Computed values

When isolated V atom on a suspended pristine 1T-HfSe₂ monolayer (in its adsorbed configuration) is calculated with r2SCAN+rVV10 (remark: the spin state depends on the k-mesh), the Hirshfeld spin moment of V is 2.34 μB and the net spin magnetization is 1 μB.